{"formula": "ordered TaW0.5Mo0.5", "sg": "Fm-3m", "case": "neutral point defect W(Ta), 32-site supercell, all Δμ = 0 relative to the elemental phases", "xc": "DFT (r2SCAN)", "defect formation enthalpy ΔHf [eV]": 0.05}
{"formula": "Sr3ZrAl2O9", "sg": "P-3m1", "case": "neutral point defect V(Al), 45-site supercell, all Δμ = 0 relative to the elemental phases", "xc": "DFT (r2SCAN)", "defect formation enthalpy ΔHf [eV]": 14.68}